Simulation summary

With r²SCAN+rVV10, we obtain for wurtzite Al0.67Sc0.33N containing 8.33 at.% indium relative to total cations (stress-free, one quasi-random Al28Sc16In4N48 cell) a mean atomic charge of Al from Bader analysis of 2.49 e, a mean atomic charge of Sc from Bader analysis of 1.88 e, a mean atomic charge of In from Bader analysis of 1.52 e and a mean atomic charge of N from Bader analysis of -2.21 e.